Crystal	Symmetry	System	Theory	Remark	Result
monoclinic ordered Hf0.5Zr0.5O2	No. 7	+1% uniaxial strain along [001], other dimensions held	PBE	-	average nearest-neighbor distance 2.071 Å; shortest Hf–neighbor distance in the first coordination shell 2.045 Å; longest Hf bond length in the first coordination shell 2.309 Å
tetragonal NiPt2Fe2	No. 107	-	revTPSS	-	D(E) averaged from about 0.2 eV below to about 0.2 eV above EF 0.840 states/eV per atom; degree of spin polarisation around EF -40.30 %; maximum atom-resolved spin moment 2.822 Bohr magnetons
InPt	Pm-3m	on the lattice of InRh	PBEsol	without LO-TO splitting	maximum zone-center phonon frequency (no LO-TO splitting) 160 cm-1
PtWS4	-	nanosheet	PBEsol	-	formation energy from the elements -0.37 eV per atom